{"compound": "B1 aluminum arsenide", "system": "(110) surface, slab thickness = 13.0 Å", "method": "rVV10", "vacuum work function [eV]": 4.8}